Computed values

[rev-vdW-DF2] subsurface interstitial B under the Cu(100) surface, 1.7 B atoms/nm², most stable site up to 2.15 Å deep (remark: a host atom moved far off its site; metastable, as a structure with a displaced host atom lies lower): smallest of the three boron vibration frequencies in the rigid-lattice approximation = 328 cm⁻¹, second lowest of the three B normal-mode frequencies in a rigid host = 417 cm⁻¹, highest of the three vibrational frequencies of B (host atoms fixed) = 597 cm⁻¹